Task: estimate the r²SCAN+U result for the (011) surface of nickel gallate (NiGa₂O₄) [Imma, No. 74] (top layer a half layer of Ni₂Ga, then O).
Answer: surface energy 2.10 J/m2

Task: estimate the r2SCAN result for the (0001) surface of platinum monoboride (PtB) [R3̄m, No. 166] (top layer Pt, then B).
Answer: surface energy 2.24 J/m2

Q: What does r2SCAN give for the (101̄0) surface of diiron silicide (Fe₂Si) [P3̄m1, No. 164] (top layer FeSi, then 2 Fe)?
A: The surface energy is 2.18 J/m2.

Task: estimate the r²SCAN+rVV10 result for the (001) surface of cesium tetrathiomolybdate (Cs₂MoS₄) [Pnma, No. 62] (top layer Cs, then 2 S).
Answer: surface energy 0.20 J/m2